## (11-20)-oriented wurtzite aluminum antimonide surface, 8.7 Å film
MACE-MPA-0 (machine-learned potential) results
surface energy σ: 0.47 J/m²

## (100)-oriented orthorhombic SnCuAg2 surface (#59), 4.7 Å film
RPBE results
surface energy σ: 0.67 J/m²

## TaP2 (C2/m), (100) surface, 11.6 Å film
LDA results
remark: doubtful: it includes the strain energy of another functional's geometry
surface energy σ: 2.86 J/m²

## (0001)-oriented hcp lead surface (#194), 5.8 Å film
PBE results
surface energy σ: 0.20 J/m²
observed: Pb (Fm-3m): mean surface energy 0.56 J/m² (generally measured just below melting point)

## (110)-oriented tetragonal MoGeSi surface (#107), 6.9 Å film
r²SCAN results
surface energy σ: 2.04 J/m²

## (111)-oriented L12 PdNi3 surface (#221), 6.3 Å film
MEAM (force field) results
surface energy σ: 1.50 J/m²

## (10-10)-oriented trigonal V2ZrN3 surface (#164), 5.2 Å film
PBEsol results
surface energy σ: 2.26 J/m²

## (100)-oriented orthorhombic W2Ti surface (#69), 6.3 Å film
PBEsol results
remark: doubtful: it includes the strain energy of another functional's geometry
surface energy σ: 3.47 J/m²

## (010)-oriented orthorhombic HfTi2CN2 surface (#71), 6.6 Å film
PBEsol results
surface energy σ: 1.56 J/m²

## (010)-oriented monoclinic Zn3Hg2CdSe6 surface (#8), 12.7 Å film
MACE-MPA-0 (machine-learned potential) results
surface energy σ: 0.16 J/m²

## (001)-oriented rock salt gadolinium antimonide surface, 9.2 Å film
MACE-MPA-0 (machine-learned potential) results
surface energy σ: 0.60 J/m²

## (100)-oriented monoclinic CuCo surface (#12), 16.2 Å film
PET-OMat-S (machine-learned potential) results
surface energy σ: 1.72 J/m²